Computed values

Formula, Symmetry, Case, Theory, Surface energy [J/m²]
Sc-Hf-Rh compound ScHf₄Rh₅, P4/mmm, "(101) slab, 12.6 Å film", PET-MAD-S 1.6 (machine-learned potential), 2.3